Q: What does r²SCAN+rVV10 shifted to the HSE06 gap give for C20H28CuNa2O26 in C2/m?
A: The photon energy hν at the 1 per micron onset of direct absorption is 5.45 eV, the calculated E_onset − Eg is 1.87 eV, the photon energy hν at the 10 per micron onset of direct absorption is 5.53 eV, the direct optical absorption coefficient α at λ = 589 nm is 0.00 per μm and the η_max of an ideal 0.5 μm thick solar cell (direct transitions only) is 0.0 %.

Q: What does r²SCAN+rVV10 shifted to the HSE06 gap give for Ca(SCN)2·4H2O in P3_221?
A: The photon energy hν at the 1 per micron onset of direct absorption is 5.71 eV, the calculated E_onset − Eg is 0.05 eV, the photon energy hν at the 10 per micron onset of direct absorption is 6.03 eV, the direct optical absorption coefficient α at λ = 589 nm is 0.00 per μm and the η_max of an ideal 0.5 μm thick solar cell (direct transitions only) is 0.0 %.

Q: What does r²SCAN+rVV10 shifted to the HSE06 gap give for C22H28N4O6 in P-1?
A: The photon energy hν at the 1 per micron onset of direct absorption is 4.70 eV, the calculated E_onset − Eg is 0.22 eV, the photon energy hν at the 10 per micron onset of direct absorption is 4.95 eV, the direct optical absorption coefficient α at λ = 589 nm is 0.00 per μm and the η_max of an ideal 0.5 μm thick solar cell (direct transitions only) is 0.0 %.

Task: estimate the r²SCAN shifted to the HSE06 gap result for CuGaCl4 in P-42c.
Answer: photon energy hν at the 1 per micron onset of direct absorption 3.89 eV, calculated E_onset − Eg 0.10 eV, photon energy hν at the 10 per micron onset of direct absorption 4.58 eV, direct optical absorption coefficient α at λ = 589 nm 0.00 per μm and η_max of an ideal 0.5 μm thick solar cell (direct transitions only) 0.1 %

Task: estimate the r²SCAN shifted to the HSE06 gap result for BiTlK2F6 in R3.
Answer: photon energy hν at the 1 per micron onset of direct absorption 5.77 eV, calculated E_onset − Eg 0.59 eV, photon energy hν at the 10 per micron onset of direct absorption 6.06 eV, direct optical absorption coefficient α at λ = 589 nm 0.00 per μm and η_max of an ideal 0.5 μm thick solar cell (direct transitions only) 0.0 %

Task: estimate the r²SCAN shifted to the HSE06 gap + spin-orbit coupling result for PbCa2Br6 in C2/m.
Answer: photon energy hν at the 1 per micron onset of direct absorption 3.70 eV, calculated E_onset − Eg 0.05 eV, photon energy hν at the 10 per micron onset of direct absorption 3.94 eV, direct optical absorption coefficient α at λ = 589 nm 0.00 per μm and η_max of an ideal 0.5 μm thick solar cell (direct transitions only) 0.5 %

Q: What does r²SCAN+rVV10 shifted to the HSE06 gap give for C24H20CuN14O6 in P-1?
A: The photon energy hν at the 1 per micron onset of direct absorption is 4.32 eV, the calculated E_onset − Eg is 0.79 eV, the photon energy hν at the 10 per micron onset of direct absorption is 4.76 eV, the direct optical absorption coefficient α at λ = 589 nm is 0.00 per μm and the η_max of an ideal 0.5 μm thick solar cell (direct transitions only) is 0.1 %.

Q: What does r²SCAN+U+rVV10 shifted to the HSE06 gap give for FeNaRbCl4 in P2_1?
A: The photon energy hν at the 1 per micron onset of direct absorption is 4.03 eV, the calculated E_onset − Eg is 0.27 eV, the photon energy hν at the 10 per micron onset of direct absorption is 5.50 eV, the direct optical absorption coefficient α at λ = 589 nm is 0.00 per μm and the η_max of an ideal 0.5 μm thick solar cell (direct transitions only) is 0.0 %.

Task: estimate the r²SCAN shifted to the HSE06 gap + spin-orbit coupling result for Sr7H12At2 in P-6.
Answer: photon energy hν at the 1 per micron onset of direct absorption 4.20 eV, calculated E_onset − Eg 0.45 eV, photon energy hν at the 10 per micron onset of direct absorption 4.47 eV, direct optical absorption coefficient α at λ = 589 nm 0.00 per μm and η_max of an ideal 0.5 μm thick solar cell (direct transitions only) 0.0 %

Task: estimate the r²SCAN shifted to the HSE06 gap result for W4NdNa5O16 in I4_1/a (remark: 4f levels left out).
Answer: photon energy hν at the 1 per micron onset of direct absorption 6.40 eV, calculated E_onset − Eg 0.09 eV, photon energy hν at the 10 per micron onset of direct absorption 6.47 eV, direct optical absorption coefficient α at λ = 589 nm 0.00 per μm and η_max of an ideal 0.5 μm thick solar cell (direct transitions only) 0.0 %

Task: estimate the r²SCAN shifted to the HSE06 gap result for V2GaBiO8 in P-3m1.
Answer: photon energy hν at the 1 per micron onset of direct absorption 4.14 eV, calculated E_onset − Eg 0.17 eV, photon energy hν at the 10 per micron onset of direct absorption 4.27 eV, direct optical absorption coefficient α at λ = 589 nm 0.00 per μm and η_max of an ideal 0.5 μm thick solar cell (direct transitions only) 0.0 %

Q: What does r²SCAN+U shifted to the HSE06 gap give for MgCr3O13P3 in P2_1/m?
A: The photon energy hν at the 1 per micron onset of direct absorption is 3.60 eV, the calculated E_onset − Eg is 0.20 eV, the photon energy hν at the 10 per micron onset of direct absorption is 5.44 eV, the direct optical absorption coefficient α at λ = 589 nm is 0.00 per μm and the η_max of an ideal 0.5 μm thick solar cell (direct transitions only) is 0.8 %.